Simulation summary

crystal	space group	method	remark	result
rhombohedral AgInSc₄Zn₂	R3̄m, No. 166	SOGGA	-	V/N 19 Å³ per atom
tetragonal Cu₂Sc₃Zn	P4/mmm, No. 123	DFT-r2SCAN	-	unit-cell parameter a 3.268 Å; c 9.807 Å; crystal density 5.189 g/cm^3; ⟨dNN⟩ 2.813 Å
UPtGa	P-62m	DFT-PBEsol	-	bulk modulus B 149 GPa
tetragonal FeIn₃	P4₂/mnm, No. 136	r2SCAN+rVV10	doubtful: a missing or small moment may come from starting with too little spin, or none	V/N 21 Å³ per atom